Computed values

Within r²SCAN, Tl2MnO3 (space group Pnma) is found to have a magnetic moment per atom of 0.5 μ_B/atom.